Q: What does r²SCAN give for Sr3Mg3In8 (space group Immm)?
A: The formation energy per atom is -0.44 eV per atom.

Q: What does r²SCAN give for Zr4IrPt (space group P4/mcc)?
A: The cell length a is 6.581 Å, the c is 5.610 Å, the ρ is 10.28 g cm⁻³, the nearest-neighbor distance averaged over all atoms is 2.798 Å and the minimum nearest-neighbour distance is 2.796 Å.

Task: estimate the HSE06 result for Re substituting for Sn in L12 Pt3Sn (1 in 8) (remark: doubtful: it includes the strain energy of another functional's geometry).
Answer: energy of substitution 2.87 eV

Q: What does HSE06 give for orthorhombic La2HfZrPt2(001) (space group Ibam, No. 72) (7.0 Å thick) (remark: doubtful: it includes the strain energy of another functional's geometry)?
A: The E_surf is 1.41 J/m^2.

Q: What does r²SCAN give for Al substituting for Ge in Ni5Ge3 (space group P63/mcm) (1 in 12)?
A: The energy of substitution is -0.75 eV.

Q: What does MS0 give for tetragonal K4Ca4AsP3 (space group I4mm, No. 107) (remark: doubtful: it includes the strain energy of another functional's geometry)?
A: The alloy formation enthalpy from the P4/nmm parent compounds KCaAs and KCaP is 0.954 meV per atom.

Task: estimate the r²SCAN result for orthorhombic AlCoNiCu (space group Pmmm, No. 47).
Answer: magnetic moment 0.24 μB/atom

Task: estimate the PBEsol result for orthorhombic KZrF5 (space group Immm, No. 71) (remark: doubtful).
Answer: electron band mass 2.70 m0